Calculations on In2NP (P3m1) with PBEsol yield an energy of formation of 0.05 eV per atom.

With PET-OMat-S (machine-learned potential), we obtain for MnRuPt2Ni4 (Pmm2) an energy of formation of -0.08 eV per atom.

Calculations on TiSnTe4 (P2/m) with LDA (remark: doubtful: it includes the strain energy of another functional's geometry) yield an energy of formation of -0.36 eV per atom.

With rev-vdW-DF2, we obtain for ordered WSe1.25Te0.75 (Cm) (remark: doubtful: it includes the strain energy of another functional's geometry) an energy of formation of -0.28 eV per atom.

With MACE-MPA-0 (machine-learned potential), we obtain for Hf5TiN6 (C2/m) an energy of formation of -1.81 eV per atom.

With PET-OMat-S (machine-learned potential), we obtain for BePr3PTe4 (P-43m) an energy of formation of -0.94 eV per atom.

With PBEsol, we obtain for Li7BiO6 (R3) an energy of formation of -1.74 eV per atom.

With RPBE, we obtain for HfNbV2O8 (P2) an energy of formation of -2.57 eV per atom.

With r2SCAN, we obtain for SnSi5C3Ge3 (Pm) (remark: doubtful: it includes the strain energy of another functional's geometry) an energy of formation of 0.34 eV per atom.

With MACE-MPA-0 (machine-learned potential), we obtain for PtCu5 (R-3m) an energy of formation of 0.33 eV per atom.

With LDA, we obtain for LiPt2Ge (Fm-3m) an energy of formation of -0.57 eV per atom.

Calculations on Li4AgF5 (I4/mmm) with PBE yield an energy of formation of -2.45 eV per atom.

With PBE+D3(BJ), we obtain for WPCl (P-6m2) an energy of formation of -0.01 eV per atom.

With MACE-MPA-0 (machine-learned potential), we obtain for Fe3Mn2Ni7 (Pmmm) an energy of formation of -0.06 eV per atom.

With LDA, we obtain for TaMoN2 (P-6m2) (remark: doubtful: it includes the strain energy of another functional's geometry) an energy of formation of -1.08 eV per atom.

Calculations on Sn6S5Se (P-3m1) with PBEsol yield an energy of formation of -0.47 eV per atom.

Calculations on Ru2GaP (P21) with PBE yield an energy of formation of -0.41 eV per atom.

Calculations on a sheet of CoBiSbTe4 with SevenNet-l3i5 (machine-learned potential) yield an energy of formation of -0.12 eV per atom.

With PBEsol, we obtain for Co3Cu3Sn2 (R-3m) (remark: doubtful: it includes the strain energy of another functional's geometry) an energy of formation of 0.10 eV per atom.

With PBE+U, we obtain for NaNiRhF6 (P42nm) an energy of formation of -2.30 eV per atom.

With revPBE, we obtain for Ca3Zn4Sb4 (Immm) (remark: doubtful: it includes the strain energy of another functional's geometry) an energy of formation of -0.42 eV per atom.

With optB88-vdW, we obtain for TaPt2Te6 (C2/m) an energy of formation of -0.23 eV per atom.

With vdW-DF2, we obtain for BaAlSn (P-6m2) an energy of formation of -0.55 eV per atom.

With PBE+D2, we obtain for NaSnN (P63mc) (remark: doubtful: it includes the strain energy of another functional's geometry) an energy of formation of -0.31 eV per atom.

With PET-OMat-S (machine-learned potential), we obtain for Ag2PdSn (P3m1) an energy of formation of -0.06 eV per atom.

Calculations on MoTi2VO8 (Cmm2) with PBEsol (remark: doubtful: it includes the strain energy of another functional's geometry) yield an energy of formation of -2.59 eV per atom.

Experiment gives GeO2 (P3121) a formation enthalpy of -132.6 kcal/mol (hexagonal). With PBE, we obtain for quartz-type germanium dioxide an energy of formation of -1.60 eV per atom.

Calculations on Hf5ZrN6 (C2/m) with PBE (remark: doubtful: it includes the strain energy of another functional's geometry) yield an energy of formation of -1.69 eV per atom.

Calculations on ordered W0.5Mo0.5Al5 (P312) with PET-OMat-S (machine-learned potential) yield an energy of formation of -0.19 eV per atom.

With PBE, we obtain for ordered In0.8Al0.2Sb (R3m) an energy of formation of -0.12 eV per atom.

With PBE, we obtain for cubic ScPb2TaO6 (Fm-3m) an energy of formation of -2.33 eV per atom.

With PET-OMAD-S (machine-learned potential), we obtain for Hf2TiS6 (P-3m1) (remark: doubtful: it includes the strain energy of another functional's geometry) an energy of formation of -1.51 eV per atom.